Calculated properties

S-doped InAs (F-43m, 6.25% of As sites substituted, 1.1×10²¹ cm⁻³), neutral dopants in a periodic supercell, lattice constants fixed at the undoped r2SCAN+rVV10 values, without SOC
functional: LAK on r2SCAN geometries
remark: the same calculation in HSE06 missed its lab check
calculated band gap change of the undoped host at the same electron concentration in a jellium background: -0.014 eV

elementary step CH3OH* → CH3O* + H* on CH2CHCH2-covered Rh(111) with 3.0 preadsorbed CH2CHCH2 per nm², A = 1.01 nm²
functional: harmonic transition-state theory on rev-vdW-DF2
remark: this method missed its lab check on clean surfaces' barriers; any barrier to entering the layer is left out
log₁₀ of the reaction probability per gas-surface collision at 300 °C, without blocking by the layer: -3.7

Cu_3/α-cristobalite SiO2(101) with 4.9 single Si–OH groups per nm², lowest-energy structure found, unreacted with the surface
functional: r2SCAN+rVV10
remark: this method missed its lab check; may include a change of the surface itself
average adatom–adatom binding energy per atom of the cluster, isolated-adatom reference (positive = attractive): 1.22 eV
energy to remove one atom from the cluster as an isolated adatom: 1.38 eV
energy per atom relative to the bulk metal: 2.23 eV
E_b/n relative to isolated gas-phase atoms (positive = bound): 1.90 eV

am-InGaZnO4, 20 O atoms (those within 4 Å of the defect) at an O vacancy holding one H (charge -1; as H on metal; the missing O was bonded to 1 In and 3 Zn; nearest metals In at 1.4 Å, Zn at 2.2 Å, Zn at 2.4 Å, Zn at 3.0 Å and In at 3.2 Å)
functional: DFT-r2SCAN
remark: not checked against measurements; a learned potential made the glass; metals trap two of the electrons, and in HSE06 such forms are almost never as stable as charge +1; includes a lasting rearrangement of the glass; without the cell's charged background, about 0.2 eV higher per unit of positive charge
average initial-state O 1s core-level binding energy shift relative to the same atoms in the defect-free structure: -0.10 eV

calcium–barium neutral-atom pair in isolation, lowest unrestricted SCF solution located
functional: scalar-relativistic r2SCAN
net unpaired electron count at an internuclear distance of 2 Å: 2
net unpaired electron count at an internuclear distance of 2.2 Å: 2
net unpaired electron count at an internuclear distance of 2.4 Å: 2

RuOF3 adsorbed on the Ru(0001) surface
functional: optB88-vdW//rev-vdW-DF2
remark: the same calculation in rev-vdW-DF2 missed its lab check on binding energies
adsorption Gibbs free energy ΔG_ads(T, p) at T = 200 °C and p = 10 Pa, harmonic approximation: -3.10 eV
adsorption Gibbs free energy ΔG_ads(T, p) at T = 300 °C and p = 10 Pa, harmonic approximation: -2.80 eV
adsorption Gibbs free energy ΔG_ads(T, p) at T = 400 °C and p = 10 Pa, harmonic approximation: -2.50 eV

a regular Si-Si bond near the interface of SiO2 on Si(001) (model 3), 1.6 Å into the Si from interface 1
functional: HISS
remark: one site in one model; a metastable level in HSE06; the same calculation in HSE06 missed its lab check
E_t − E_v (+2/+1), Si: 0.01 eV

CF adsorbate on a hydroxylated monoclinic HfO2(-111) surface with terminal and bridging OH coverages of 2.3 and 2.3 per nm², respectively, adsorbed as the whole molecule, 0.76 per square nanometre
functional: rev-vdW-DF2//r2SCAN+rVV10
remark: not checked against measurements; at best metastable, as a reacted form is lower in r2SCAN+rVV10
adsorption energy, defined as E(adsorbate/surface) − E(surface) − E(free adsorbate): -2.27 eV

self-standing TiO2(001) film of 6 cationic layers derived from the bulk brookite structure, indexing cell 9.2 Å × 5.4 Å × 5.1 Å, NH3 uptake of 1 per 50 Å² per side
functional: r2SCAN on r2SCAN+rVV10 geometries
remark: not checked against measurements; these methods wrongly put other TiO2 phases below rutile
energy with respect to bulk rutile (P42/mnm) and gas-phase NH3 at 0 K: 185.0 meV per cation
parent-crystal energy referenced to the bulk P42/mnm rutile phase: -28.7 meV per cation

transition state for the gas-phase silylation reaction Si(OCH3)4 + SiH4 → CH3OSi(OCH3)(SiH3)OCH3 + CH3OH, on the singlet potential energy surface
functional: ωB97X-D3(BJ)
r(Si–O) for the bond being broken: 1.83 Å
bond order (Mayer) of the Si–O bond undergoing cleavage: 0.67
r(H–Si) for the bond being broken: 2.08 Å
bond order (Mayer) of the H–Si bond undergoing cleavage: 0.28
forming Si–Si bond length: 2.80 Å
MBO of the forming Si–Si bond: 0.58

SiF2 adsorbed on bare Mo(110), coverage 0.89 per nm², intact
functional: rev-vdW-DF2
remark: the same calculation in r2SCAN+rVV10 missed its lab check
adsorption energy, defined as E(adsorbate/surface) − E(surface) − E(free adsorbate): -2.41 eV

amorphous InGaZnO_x (In/Ga/Zn molar ratio 4/2/3), O atom (bonded to 2 In and 1 Ga; to 2 In and 2 Ga without the defect; 3.03 Å from the defect) at an O vacancy holding one H (charge +1; as H on metal; the missing O was bonded to 1 In, 1 Ga and 1 Zn; nearest metals Ga at 2.0 Å, Zn at 2.0 Å, In at 2.2 Å, In at 3.2 Å and In at 3.3 Å)
functional: HSE06 on r2SCAN geometries
remark: such values missed their lab check; a learned potential made the glass; includes a lasting rearrangement of the glass
¹⁷O quadrupole coupling C_Q (eQV_zz/h): 4.80 MHz

one Pd atom on free-standing monolayer 1T-PtS2 with one S vacancy in the upper face
functional: r2SCAN+rVV10
remark: not checked against measurements
penetration barrier from above, relative to the landing site: 3.77 eV
E_b(bottom→top) through the sheet, referenced to the landing site: 2.08 eV

gaseous AlMeBr2, name: dibromo(methyl)aluminium
functional: PBE0-D3(BJ)//ωB97X-D3(BJ)
remark: not checked against measurements
adiabatic electron affinity EA_ad: 1.06 eV
vertical detachment energy (VDE) of the anion: 2.13 eV

reaction Ti(NH)F2* + H* → Ti(NH)F* + HF* on the N/Ti-terminated TiN(100) surface
functional: r2SCAN+rVV10//rev-vdW-DF2
remark: the same calculation in rev-vdW-DF2 missed its lab check; freeing the products takes more than this barrier; a reactant or product has no intact minimum
E_act vs. separately adsorbed reactants: 2.00 eV

Si40O40N18C10H14 model of amorphous SiOCN with 11 at.% hydrogen, one NH3 molecule, at the bottleneck of one simulation cell, within a ring of 7 Si, 2 N and 5 O, centered 1.31 Å from the nearest atom of the unperturbed glass, shortest contact H···O 1.53 Å
functional: PBE0-D3(BJ) on r2SCAN+rVV10 geometries
remark: not checked against measurements; the glass is a bond-switching model
permeation activation energy E_P (maximum along the most favorable pathway through the glass, measured from the free gas): 0.99 eV
energy barrier for diffusion along the easiest path through the glass (highest point minus lowest-energy site): 1.81 eV

gas-phase dissociative electron attachment e⁻ + GaCl3(PMe3) → GaCl2(PMe3) + Cl⁻
functional: ωB97M-V//ωB97X-D3(BJ)
remark: not checked against measurements
E_th (thermochemical, 0 K): 0.90 eV

stepped H-covered Si(001)-(2×1) with SB steps of the nonrebonded type, reaction SiCl4(g) + H* → SiCl3* + HCl(g) (exchange with a surface group; the two bonds swap partners) at a surface Si atom at a step's edge, surface supercell of 4.73 nm²
functional: r2SCAN+rVV10
remark: not checked against measurements
transition-state energy relative to the adsorbed state: 2.59 eV
TS energy vs. separated reactants: 2.28 eV
reverse reaction barrier relative to the adsorbed product state: 1.60 eV
maximum uphill energy along the full pathway through desorption, from any state to any later one: 2.59 eV

bixbyite In2O3 in Ia-3, Ca on In's site, charge -1, on the In site with 6 O at 2.18 Å, atom: In with 6 O at 2.14 to 2.26 Å, 3.4 Å from the defect
functional: r2SCAN ΔSCF
remark: such values missed their lab check, which had only other elements
indium 3d core-electron binding energy minus its value at the same site in the defect-free lattice: -0.42 eV
In 3d binding energy minus its site-averaged value in the defect-free lattice: -0.41 eV
initial-state component of the indium 3d XPS chemical shift, referenced to the same crystallographic site in the defect-free host: -0.43 eV
final-state contribution to the In 3d core-level shift relative to the same site in the perfect crystal: 0.01 eV

[AsO2(C2H3O2)(OH)]⁻ in aqueous solution, distorted tetrahedral, singlet, ligand bound by 1 carboxyl O; ligand, in any protonation state: acetate
functional: B3LYP-D4/C-PCM with no outer waters
maximum harmonic vibrational wavenumber: 3740 cm-1

clean α-Al2O3(0001), C atom (bonded to 3 H and N; one of 4 alike) of intact adsorbed Hf(NEtMe)4, surface concentration Γ = 0.73 nm⁻²
functional: r2SCAN ΔSCF on r2SCAN+rVV10 geometries
remark: its lab check passed, but had no case like this
BE(C 1s) relative to E_vac of the surface prior to adsorption (single-line experimental calibration): 290.35 eV

NiAl in Pm-3m, step along [001] on the (110) surface, unreconstructed, one layer high, from the vicinal (430) surface with terraces 14.2 Å wide, second lowest-energy edge termination in PBEsol at midway chemical potentials, whose least coordinated atom is Ni with 8 neighbours, with 0.5 fewer Al atoms per period than the crystal and its terraces would have
functional: LDA on rescaled PBEsol geometries
remark: the same calculation in r2SCAN+rVV10 missed its lab check
E_step per period (μ halfway between the pure-element limits): 989 meV
step energy per unit length at chemical potentials midway between the pure-element limits: 348.6 meV/Å
nickel-rich step-edge formation energy per repeat (μ_Ni at its pure-element value): 634 meV
aluminum-rich step-edge formation energy per repeat (μ_Al at its pure-element value): 1344 meV

Cu2O(100) with 5.6 bridging OH per 100 Å² (model for the native oxide on copper), reaction HfCl4 → HfCl3* + Cl* at a full inhibitor layer of butanethiol (bound by BuSH + OH* → C4H9S* + H2O; 5.6 per nm²), less one molecule per cell,, supercell area of 1.43 nm²
functional: optB88-vdW//r2SCAN+rVV10
remark: not checked against measurements; a product has no bond to the surface, and might desorb; a surface atom is drawn up, over an unknown barrier
energy of the adsorbed products relative to the separated reactants: -1.24 eV

amorphous InGaZnO_x (In/Ga/Zn molar ratio 1/1/2), O atom (bonded to 1 In, 1 Ga and 1 Zn; to 2 In and 1 Zn without the defect; 3.98 Å from the defect) at an O vacancy (charge 0; the missing O was bonded to 2 In and 1 Ga; nearest metals In at 2.0 Å, In at 2.4 Å, Ga at 2.6 Å, Zn at 3.1 Å and In at 3.8 Å)
functional: DFT-r2SCAN
remark: such values missed their lab check; a learned potential made the glass
¹⁷O quadrupole coupling C_Q (eQV_zz/h): 4.49 MHz
electric field gradient asymmetry parameter: 0.75

rhodium silicide in Pnma, vacancy-mediated Rh self-diffusion jump, jump distance 3.09 Å, fractional displacement (0, -1, 0)
functional: r2SCAN + a wind-force scattering model
remark: this method missed its lab check; may be far off, as the crystal has few carriers; its sign is often wrong in transition metals
wind effective charge–resistivity product K for current along the hop direction (negative if the atom is pushed with the electrons): -109 uOhm cm

AlN(10-10) with NH2 and H coadsorbed one per site on all first-layer Al and N atoms respectively, band of the antisymmetric N-H stretch of weakly hydrogen-bonded NH2 bonded to Al and Hf (one mode per cell) at the reacting site after the step N-H* + Hf(NEtMe)4 → N-Hf(NEtMe)3* + HNEtMe, simulation cell of 0.9 nm²
functional: DFT-PBEsol
remark: not checked against measurements; the product may have lower forms; rough, from few k-points
I_IR per cell (in-plane, x + y): 110 km/mol

second intermediate in the aqueous cleavage of the Si-O bond of Si(OH)3-OSiH3 (a cluster model of SiO2) by water, 3 further explicit waters, in pure water, associative path; at this point: adduct
functional: ωB97M-V/SMD//B3LYP-D4
WBI of the Si–O bond to the leaving group: 0.56
net atomic charge of the silicon centre from intrinsic atomic orbitals: 1.86 e
IAO partial charge of the leaving oxygen atom: -1.04 e

B substituting for Si at the Σ5 (310)[001] symmetric tilt grain boundary in fluorite CoSi2, substitutional at the most compressed Si site, one solute per 0.89 nm²
functional: DFT-r2SCAN
remark: not checked against measurements
E_seg relative to a substitutional site in bulk CoSi2 (negative if bound): -1.03 eV

vacant O site near the interface of the ZrO2/SiO2 stack on the (001) face of Si, 2.2 Å deep in a-SiO2 from interface 1 with the top (001) surface of Si, 2-fold Si-coordinated site
functional: HISS
remark: one site in one model; not converged with the cell's size; the same calculation in HSE06 missed its lab check
defect effective U parameter centered on charge state +1: -0.28 eV

bare Cu(111) slab, reaction Ru(tmm)(CO)3 → Ru(tmm)(CO)2* + CO* (Ru(tmm)(CO)3 = tricarbonyl(trimethylenemethane)ruthenium) at a full inhibitor layer of 1,3-dimethylimidazol-2-ylidene (bound by IMe → C5H7N2* + ½ H2; 3.4 per nm²), less one molecule per cell,, supercell area of 1.48 nm²
functional: optB88-vdW//r2SCAN+rVV10
remark: not checked against measurements; the inhibitors move aside, over an unknown barrier
apparent activation energy relative to the separated reactants: 0.87 eV
ΔE‡ (from the adsorbed state): 1.55 eV
inhibitor-induced shift in transition-state energy (inhibited minus uninhibited surface, each at its best site): 0.91 eV
energy of the adsorbed products relative to the separated reactants: 0.16 eV

V_O defect in the interface region of a-HfO2 on a-In2O3, 0.0 Å into the amorphous HfO2 from interface 1, total charge +2, reaction: H in the O vacancy + H on a nearby anion → the vacancy + H2
functional: r2SCAN + harmonic transition-state theory
remark: one path at one site in one model; an end point may not be fully relaxed; may include a change elsewhere in the stack; the start differs between HSE06 and r2SCAN; only H's modes are counted; no tunnelling; not checked against measurements
forward kinetic isotope effect, k_H/k_D, at 125 °C: 2.0
forward kinetic isotope effect, k_H/k_D, at 400 °C: 1.7

bond scission of adsorbed SiCl(CH3)3 that gives Si(CH3)3* and Cl* on iridium (111)
functional: harmonic transition-state theory on RPBE//rev-vdW-DF2
remark: the reactant is unbound in this method, so this means little
base-10 logarithm of the forward reaction rate constant in s⁻¹ at 200 °C: 0.8
base-10 logarithm of the forward reaction rate constant in s⁻¹ at 300 °C: 2.7
base-10 logarithm of the forward reaction rate constant in s⁻¹ at 400 °C: 4.1